DFT results

Within optB88-vdW on rev-vdW-DF2 geometries, an ordered monolayer of the phosphonic acid C8H19O3P (R-PO(OH)2 → RPO3* + H2, R = octyl) on clean Cu(100) single-crystal surface (areal density 5.26 nm⁻², 2-molecule supercell) (remark: not checked against measurements; noisy by about 0.05 eV) is found to have a WF of the uncoated surface of 4.84 eV. An ordered monolayer of the carboxylic acid C19H38O2 (R-COOH → RCOO* + ½ H2, R = octadecyl) on bare Mo(110) (4.09 molecules per nm², 2 per cell) was studied in rev-vdW-DF2 (remark: not checked against measurements), where its WF of the uncoated surface equals 4.83 eV. Within optB88-vdW on rev-vdW-DF2 geometries, an ordered monolayer of the thiol C6H6S (R-SH → RS* + ½ H2, R = phenyl) on clean W(110) single-crystal surface (areal density 4.04 nm⁻², 2-molecule supercell) (remark: not checked against measurements; noisy by about 0.05 eV) is found to have a WF of the uncoated surface of 5.07 eV.